Compound  System  Method  Remark  Result
SiMe2(NMe2)2 adsorbed on bare amorphous InGaZnO4  coverage 0.86 × 10¹⁴ cm⁻², molecular state  HSE06-D3//r²SCAN+rVV10  not checked against measurements; one small patch, and a learned potential made the glass  adsorption energy (negative if bound) -2.11 eV
gaseous PI3  name: phosphorus triiodide  PBE0-D3(BJ)//ωB97X-D3(BJ)  not checked against measurements  adiabatic ionization potential 8.52 eV; electron affinity (vertical) 1.19 eV; AEA 2.09 eV; vertical photodetachment energy of the anion 3.05 eV
the gas-phase dissociative electron attachment e⁻ + Ge(NH2)2 → Ge(NH2) + NH2⁻  -  ωB97M-V//ωB97X-D3(BJ)  not checked against measurements  thermodynamic energy threshold E<sub>thr</sub> at 0 K 2.93 eV
Si(100)-(2×1) with Cl-saturated dimers (1 Cl on each dimer Si)  one impact of a neutral 25 eV Ar atom, incident along the normal, on a line that passes 1.91 Å from Si 1.2 Å below the top and 0.14 Å from Si 2.5 Å below the top, slab at 0 K, depths below the host's highest atom, negative above it  r²SCAN molecular dynamics  one trajectory, not a mean  instantaneous projectile kinetic energy (t = 37.3 fs) 23.59 eV; instantaneous projectile kinetic energy (t = 43.4 fs) 21.18 eV; instantaneous projectile kinetic energy (t = 57.3 fs) 5.46 eV; instantaneous projectile kinetic energy (t = 103.3 fs) 0.11 eV; instantaneous projectile kinetic energy (t = 269.2 fs) 0.34 eV; instantaneous projectile kinetic energy (t = 389.2 fs) 0.17 eV
interstitial O in amorphous In-Zn oxide (In:Zn = 2:1)  at a site where it rests at charge 0 as a peroxide ion, with O bonded to In at 2.26 Å, In at 2.31 Å, In at 2.34 Å, and O bonded to In at 2.22 Å, In at 2.33 Å, Zn at 2.47 Å  r²SCAN  a learned potential made the glass; not checked against measurements, and a related check on crystals missed; a single hole may be bound too weakly; one site in one model  effective two-electron correlation energy (U_eff) -0.28 eV
Sr-for-Hf substitution at the (010)-plane 180° ferroelectric domain wall in o-phase (Pca2_1) Hf<sub>0.5</sub>Zr<sub>0.5</sub>O<sub>2</sub>  wall propagation with O ions staying in their original cation tetrahedra, tetragonal pattern conserved, in-register polar layers, layer-by-layer cation alternation along the c axis, defect in charge state -2 at (0, 0, 0) of the nonpolar parent phase's cell, 1 defect per 53 Å² of domain wall  LDA on r²SCAN+rVV10 geometries  not checked against measurements; the wall slides freely from some places; uncorrected for its images' field, which can attract the wall  overall activation energy for the domain wall to cross the defect, easier direction 0.476 eV; ΔE<sub>barrier</sub> for the DW to pass the defect, overall, harder direction 0.526 eV
reaction Mo((CH3)3CN)2Cl2* + O* → Mo(CH3C(CH2)(CH3)N)((CH3)3CN)Cl2* + OH* on Mo(110)  -  RPBE//rev-vdW-DF2  -  activation barrier with respect to the separately adsorbed reactants 1.94 eV
the reaction TiF* + H* → Ti* + HF* on N/Ti-terminated TiN(100)  -  harmonic transition-state theory on r²SCAN+rVV10//rev-vdW-DF2  the same calculation in rev-vdW-DF2 missed its lab check on barriers; a structure isn't fully relaxed; freeing the products takes more than this barrier; a reactant or product has no intact minimum  log10 of the forward rate constant in site⁻¹ s⁻¹ at 200 °C and unit coverages -10.6; log10 of the forward rate constant in site⁻¹ s⁻¹ at 300 °C and unit coverages -6.4; log10 of the forward rate constant in site⁻¹ s⁻¹ at 400 °C and unit coverages -3.5